Simulation summary

Within r2SCAN, substitutional N on the C site (N_{C}) (next to 6 Zr) in rhombohedral ordered Hf0.25Zr0.75C (R-3m) (1 in 16) is found to have a unit-cell edge length a of 3.314 Å, a unit-cell parameter c of 32.48 Å, an average distance from the impurity site to the 6 nearest atoms of 2.352 Å and a ΔV/V (per-atom volumes) of -0.460 %.
Within WC, monoclinic ordered RbNaCuSb0.5P0.5 (Pm) (remark: doubtful: it includes the strain energy of another functional's geometry) is found to have a ΔE_f of -0.29 eV atom⁻¹.
Within PBEsol, a neutral missing Ir atom (v_{Ir}) in hexagonal IrB3 (P63/mmc) (32-atom cell, Ir-rich) is found to have an energy of formation of 0.59 eV.
Within HISS, a (100)-oriented surface of tetragonal ordered Cd0.2Zn0.8S0.8Se0.2 (I-4m2) (7.8 Å film) is found to have an electron affinity of 3.37 eV.
Within AM05, substitutional N on the O site (N_{O}) (site 11 of 14) in triclinic lanthanum disilicate (P1) (1 in 28) (remark: doubtful: it includes the strain energy of another functional's geometry) is found to have a substitution energy of 5.32 eV.
Within rVV10, VTe4 (P4/nbm) is found to have a total magnetic moment per atom of 0.23 μ_B/atom.
Ir substituting for Ga in zinc-blende GaN (F-43m) (1 in 16) was studied in PET-OMat-S (machine-learned potential), where its substitution energy equals 5.27 eV.
tetragonal CaMg2Cu4 (I4/mcm) was studied in PBEsol, where its calculated energy gap equals 0.00 eV.
Substitutional Cr on the Si site (Cr_{Si}) in cubic SiN2 (Pa-3) (1 in 16) was studied in PET-OMat-S (machine-learned potential), where its substitution energy equals 1.94 eV.
A nanosheet of rhombohedral MnPt3O8 (R-3m) (2 layers) was studied in GAM (remark: not the ground state), where its ionization potential (IP) equals 7.12 eV.
Within PBEsol, neutral Y on the Cu site (Y_{Cu}) in tetragonal YScCu (I4mm) (27-atom cell) is found to have an average DOS within approximately ±0.4 eV of the Fermi level of 1.202 states/eV per atom.
A (001)-oriented surface of cubic vanadium (Pm-3n) (11.2 Å film) was studied in MS-PBEl (remark: doubtful: it includes the strain energy of another functional's geometry), where its E_surf equals 2.79 J/m². Experiment gives V (bcc, Im-3m) a mean surface energy of 2.5 J/m².